Calculated properties

ZnRu4Zr5 (P4/mmm, no. 123)
functional: DFT (r2SCAN)
EFG V_zz (Zn): 3.34 ×10²¹ V/m²
η of the EFG at Zn: 0.00
Zn quadrupolar coupling magnitude: 9.84 MHz
Zn NQR frequency ν_NQR (highest line): 2.95 MHz

MnTi4P6O24 (R-3, no. 148)
functional: r2SCAN+U
EFG V_zz (Mn): -4.25 ×10²¹ V/m²
η of the EFG at Mn: 0.00
Mn quadrupolar coupling magnitude: 33.9 MHz
Mn NQR frequency ν_NQR (highest line): 10.2 MHz
EFG V_zz (P): -1.51 ×10²¹ V/m²
η of the EFG at P: 0.86